{"formula": "Ca5Pt3", "sg": "I4/mcm", "case": "r2SCAN structure", "xc": "r2SCAN + spin-orbit coupling + Boltzmann transport with a constant mean free path", "remark": "the same calculation in r2SCAN missed its lab check", "weak-field ordinary Hall coefficient at 295 K with the magnetic field along the a axis [×10⁻¹⁰ m³/C]": 0.636, "low-field ordinary R_H (295 K, H ∥ c) [×10⁻¹⁰ m³/C]": 6.00, "directional mean of the ordinary Hall coefficient for ω_cτ ≪ 1 at 295 K (R_H < 0 for electrons) [×10⁻¹⁰ m³/C]": 2.42}
{"formula": "BaCd2", "sg": "Imma", "case": "r2SCAN structure, axes a < b < c", "xc": "r2SCAN + spin-orbit coupling + Boltzmann transport with a constant relaxation time", "remark": "the same calculation in r2SCAN missed its lab check on Hall coefficients for a constant mean free path; the mean Hall coefficient's sign depends on the scattering that is assumed", "weak-field ordinary Hall coefficient at 295 K with the magnetic field along the a axis [×10⁻¹⁰ m³/C]": 0.607, "ordinary R_H at 295 K (H ∥ b, low-field limit, negative if electron-like) [×10⁻¹⁰ m³/C]": 15.8, "low-field ordinary R_H (295 K, H ∥ c) [×10⁻¹⁰ m³/C]": 4.61, "directional mean of the ordinary Hall coefficient for ω_cτ ≪ 1 at 295 K (R_H < 0 for electrons) [×10⁻¹⁰ m³/C]": 7.00}
{"formula": "WC-type TaN", "case": "r2SCAN structure", "xc": "PBEsol + Boltzmann transport with a constant mean free path", "remark": "the same calculation in r2SCAN missed its lab check; its Fermi surface is small, so slight doping could change this greatly", "weak-field ordinary Hall coefficient at 295 K with the magnetic field along the a axis [×10⁻¹⁰ m³/C]": 125, "low-field ordinary R_H (295 K, H ∥ c) [×10⁻¹⁰ m³/C]": 77.4, "directional mean of the ordinary Hall coefficient for ω_cτ ≪ 1 at 295 K (R_H < 0 for electrons) [×10⁻¹⁰ m³/C]": 109}
{"formula": "ScNiB4", "sg": "Pbam", "case": "r2SCAN structure, axes c < a < b", "xc": "r2SCAN + Boltzmann transport with a constant mean free path", "remark": "this method missed its lab check; the mean Hall coefficient's sign depends on the scattering that is assumed; the bands' parts of the mean Hall coefficient nearly cancel, so unequal scattering could change even its sign; so anisotropic that a polycrystal's value can lie far from the mean", "weak-field ordinary Hall coefficient at 295 K with the magnetic field along the a axis [×10⁻¹⁰ m³/C]": -2.85, "ordinary R_H at 295 K (H ∥ b, low-field limit, negative if electron-like) [×10⁻¹⁰ m³/C]": -3.84, "low-field ordinary R_H (295 K, H ∥ c) [×10⁻¹⁰ m³/C]": 5.81, "directional mean of the ordinary Hall coefficient for ω_cτ ≪ 1 at 295 K (R_H < 0 for electrons) [×10⁻¹⁰ m³/C]": -0.294}